Calculated properties

r2SCAN run on Y₃CoNi₂ in P4/mmm finished: DOS within ~0.4 eV of EF = 0.583 states/eV per atom, spin polarization near EF = 2.02 %, largest local magnetic moment (spin contribution) = 1.370 Bohr magnetons
LDA run on Zr₆NO in R32, substitutional S on the O site, 1 out of 4 finished: DOS within ~0.4 eV of EF = 0.744 states/eV per atom